First-principles data

Task: estimate the PBE, from the optical spectrum result for cubic antiperovskite Sr3PbN (wavelength: 633, thickness: 10).
Answer: plasma energy of the free electrons 2.36 eV

Task: estimate the r2SCAN, from the optical spectrum result for intermetallic CaPb<sub>3</sub>Sn (space group Cmmm, orthorhombic).
Answer: plasma energy of the free electrons 4.87 eV

Q: What does r2SCAN, from the optical spectrum give for CaThSe2 (space group R-3m)?
A: The plasma energy of the free electrons is 3.52 eV.

Q: What does r2SCAN, from the optical spectrum give for NiPdAs (space group P-62m)?
A: The plasma energy of the free electrons is 4.00 eV.

Task: estimate the r2SCAN, from the optical spectrum result for intermetallic HfTa<sub>8</sub> (space group I4/mmm, tetragonal) (wavelength: 885, thickness: 10).
Answer: plasma energy of the free electrons 6.25 eV

Q: What does r2SCAN, from the optical spectrum give for Tl2TaMoS4 (space group P-6m2)?
A: The plasma energy of the free electrons is 4.13 eV.

Task: estimate the r2SCAN, from the optical spectrum result for LiPb2 (space group I41/amd).
Answer: plasma energy of the free electrons 4.98 eV

Task: estimate the r2SCAN, from the optical spectrum result for niobium trisulfide (NbS<sub>3</sub>) (space group P2<sub>1</sub>/m, monoclinic) (wavelength: 633, thickness: 10).
Answer: plasma energy of the free electrons 4.03 eV